DFT results

## silicon(IV) selenide, nanosheet
GGA-PBE results
mean distance to the nearest neighbour: 2.298 Å
height between the outermost atoms: 3.330 Å
lattice constant a: 6.279 Å
lattice constant b: 8.519 Å
mean distance from Se to its 2 nearest neighbours: 2.305 Å

## LiZr(100) surface in No. 129, film thickness 9.0 Å
GGA-PBEsol results
mean distance to the nearest neighbour: 2.930 Å
distance between the film's outermost nuclei: 8.865 Å
shortest distance between two atoms: 2.875 Å